Calculated properties

compound & space group & theory & result \\
\hline
diamond-cubic Ge & Fd-3m & LDA (VWN) & density of states within about 0.2 eV of the Fermi level 0.025 states/eV per atom \\
LiMg & P-6m2 & PET-OMAD-S (machine-learned potential) & elastic constant C44 12.23 GPa; Poisson's ratio (Hill average) 0.286; longitudinal speed of sound in a polycrystal 5.691 km/s; transverse speed of sound in a polycrystal 3.116 km/s; elastic Debye temperature 375.6 K \\